Computed values

With r²SCAN+rVV10, we obtain for 2H-MoSe2 (P63/mmc) a n(Mo 4d) per atom summed over filled states of 5.2, a barycentre of the filled part of the Mo 4d band referenced to the valence band edge Ev of -3.00 eV, a n(Se 4p) per atom summed over filled states of 4.2 and a barycentre of the filled part of the Se 4p band referenced to the valence band edge Ev of -3.52 eV.